We ran r2SCAN+rVV10 on the etch step (*Ge)(*Si)(*SiH)Ge(OH) + H2O(g) + H2O(g) → (*Ge)(*SiH)Ge(OH)2 + *SiH + H2O(g) (H2O breaking the Ge-Si back bond, with a second H2O as the proton's relay) on dimerized Si₀.₅Ge₀.₅(100)-(2×1) with all dimer atoms singly capped by hydrogen (bond cleavage at the Ge initially bound to O (1.81 Å), Si (2.40 Å), Si (2.48 Å) and Ge (2.45 Å), the broken bond being 2.40 Å long, 1.22 nm² cell) (remark: one random arrangement of the alloy) and found that its Ge-O distance at the transition state (a bond that the reaction forms) is 1.87 Å, its O-H distance at the transition state (a bond that the reaction forms) is 1.05 Å, its Si-H distance at the transition state (a bond that the reaction forms) is 1.80 Å, its O···H distance in the TS, shorter of the two bonds that break is 1.23 Å, its transition-state O-H bond length, longer of the two bonds broken is 1.42 Å and its germanium–silicon separation in the transition state for the bond that breaks is 3.30 Å.
When the etch step (*Ge)3GeF + H2O(g) + H2O(g) → (*Ge)3Ge(OH) + HF(g) + H2O(g) (H2O replacing F, with a second H2O as the proton's relay) on Ge(111) covered by 1 ML F (one per top Ge atom) (surface unit cell of 1.25 nm²) is calculated with r2SCAN+rVV10, the interatomic Ge-O distance in the activated complex (bond made by the reaction) is 1.83 Å, the interatomic O-H distance in the activated complex (bond made by the reaction) is 1.02 Å, the interatomic F-H distance in the activated complex (bond made by the reaction) is 1.32 Å, the r‡(O-H), shorter of two cleaved bonds is 1.08 Å, the O-H distance at the transition state, a bond that the reaction breaks, longer of two is 1.59 Å and the interatomic Ge-F distance in the activated complex (bond cleaved by the reaction) is 2.17 Å.